{"formula": "ScGe2BiTe5", "sg": "P3m1", "xc": "LDA", "remark": "doubtful: it includes the strain energy of another functional's geometry", "formation energy [eV/atom]": -0.41}